First-principles data

free-standing wz-AlN(10$\bar{1}$0) (bulk space group P6_3mc, thickness of 6 cation layers), 2×1 supercell, 2 H$_2$O adsorbed on each surface per 31 Å² cell / r²SCAN+rVV10 (remark: not checked against measurements) / expansion (+) or contraction (−) of the 1–2 cation layer spacing relative to bulk (numbering starts at the outermost layer, both faces averaged) 0.5 % / expansion (+) or contraction (−) of the 2–3 cation layer spacing relative to bulk (numbering starts at the outermost layer, both faces averaged) 0.1 % / expansion (+) or contraction (−) of the 3–4 cation layer spacing relative to bulk (numbering starts at the outermost layer, both faces averaged) 0.0 %